Simulation summary

At the HSE06 level, AuSn2 in R-3m (remark: doubtful) shows a formation enthalpy of -0.05 eV/atom. Experiment gives AuSn2 (ε, Pbca) a formation enthalpy of -42.43 kJ/mol (273 K). At the r2SCAN level, trigonal In2CuAgNi2 in P3m1, trigonal (biaxially strained by -3% in the (11-20) plane, cell otherwise fixed) shows a ⟨dNN⟩ of 2.554 angstrom, a shortest center-to-vertex distance in the Cu coordination polyhedron of 2.523 angstrom and a distance from Cu to its farthest first-shell neighbor of 3.157 angstrom. According to HSE06, tetragonal ZnIn2Ba3 in P4/mmm, tetragonal (using the Ba3Mg2Zn cell parameters) has a calculated electronic band gap of 0.00 eV. At the PBEsol level, Ti6CuSn2 in P-62m shows a mean atomic volume of 17.3 Å³/atom. At the HSE06 level, chalcopyrite GaCuSe2 shows a calculated electronic band gap of 1.35 eV. In the lab, it shows a band gap of 1.65 eV (chalcopyrite, 298 K). According to PBEsol, trigonal Ga2Mn2Ge in P-3m1, trigonal has a magnetic moment of 0.75 μB per atom. According to HLE17, GaAlB2N4 in R3m has a hole effective mass (harmonic mean over directions) of 0.696 m0. At the SG4 level, orthorhombic ordered Hf2Se0.5S0.5 in Amm2, orthorhombic shows a density of states within about 0.4 eV of the Fermi energy of 0.457 states/eV per atom.